Computed values

LaAg₈Te₆ (space group #148)
functional: r2SCAN+rVV10
average Bader volume of Ag: 20.0 Å3
average Bader volume of La: 22.7 Å3
average Bader volume of Te: 35.1 Å3

Pd₈ZnSb₂ (space group #12)
functional: r²SCAN
average Bader volume of Pd: 16.7 Å3
average Bader volume of Zn: 11.3 Å3
average Bader volume of Sb: 17.0 Å3

EuCm3(PO4)4 (space group Cm)
functional: r²SCAN
average Bader volume of Eu: 14.6 Å3
mean Bader volume per curium atom: 16.3 Å3
average Bader volume of P: 2.8 Å3
average Bader volume of O: 14.6 Å3

C₈H₁₁ClCuN₂O₃S (space group #2)
functional: r2SCAN+rVV10
average Bader volume of Cl: 28.0 Å3